First-principles data

We ran r2SCAN on the Al1 Mg2 Sm3 (10-12) surface (P-3m1, no. 164) and found that its E_surf is 1.03 J/m².
We ran r2SCAN on LiTlS (P4/nmm) and found that its calculated density is 6.06 g/cm^3, its formation energy ΔEcp relative to the most competing phases is 35 meV per atom and its cohesive energy (E_coh) is 3.13 eV atom⁻¹.
We ran r2SCAN+rVV10 on the Nb1 Ta2 Te6 (20-1) surface (C2/m, no. 12) and found that its E_surf is 0.22 J/m².
When Se6 Sn5 (C2/m, no. 12) is calculated with r2SCAN+rVV10, the heat of formation is -0.42 eV atom⁻¹.
When Al4 Fe1 Mn1 (P4/mmm, no. 123) is calculated with r2SCAN, the total magnetic moment per atom is 0.00 Bohr magnetons per atom.
When As3 In5 S3 (Cm, no. 8) is calculated with HSE06, the calculated VBM–CBM gap is 1.50 eV.
We ran r2SCAN+rVV10 on Ag1 Ga1 Se4 Zn2 (I-42m, no. 121) and found that its heat of formation is -0.66 eV atom⁻¹.
We ran r2SCAN on SrGe3 (I4/mmm) and found that its total magnetic moment per atom is 0.00 Bohr magnetons per atom.